We ran rev-vdW-DF2 on CH3CO(ads) → CH3(ads) + CO(ads) on Ru(10-11) (remark: not checked against measurements) and found that its reaction energy at infinite separation of the adsorbed species is -0.52 eV.